r2SCAN+rVV10 gives Sc3ZrBi4 in Cmmm a formation energy per atom of -0.7 eV per atom.
r2SCAN meta-GGA predicts that BaMg3Al in P21/m has a formation energy per atom of -0.1 eV per atom.